DFT results

- corundum-type Ti2O3: r2SCAN meta-GGA (remark: doubtful) density of states within about 0.2 eV of the Fermi energy 0.269 states/eV per atom
- L10 NiPd [P4/mmm], (1 1 0)-oriented surface, 7.7 Å film: DFT (PBE) density of states within about 0.2 eV of the Fermi energy 1.729 states/eV per atom, spin polarization near the Fermi level -76.75 %, maximum atom-resolved spin moment 0.909 μB
- ordered Mg0.25Cd0.75 [Pm-3m], (1 1 1)-oriented surface, 7.7 Å film: PBE+D3(BJ) density of states within about 0.2 eV of the Fermi energy 0.503 states/eV per atom
- ordered NiGe0.5Si0.5 [Pmn21], (0 1 0)-oriented surface, 5.2 Å film: DFT-LDA density of states within about 0.2 eV of the Fermi energy 0.627 states/eV per atom
- beta-W, (1 1 1)-oriented surface, 4.0 Å film: r2SCAN meta-GGA density of states within about 0.2 eV of the Fermi energy 1.410 states/eV per atom
- PtNi3 [C2/c], (0 0 1)-oriented surface, 7.3 Å film: DFT (PBE) density of states within about 0.2 eV of the Fermi energy 1.721 states/eV per atom, spin polarization near the Fermi level -77.34 %, maximum atom-resolved spin moment 0.833 μB
- MnFe2Co [P4mm], (1 1 0)-oriented surface, 3.9 Å film: DFT-LDA density of states within about 0.2 eV of the Fermi energy 1.084 states/eV per atom, spin polarization near the Fermi level -57.15 %, maximum atom-resolved spin moment 3.855 μB
- AgSn2 [Fm-3m], (111) surface, 11.8 Å film: DFT (PBE) (remark: doubtful) density of states within about 0.2 eV of the Fermi energy 0.489 states/eV per atom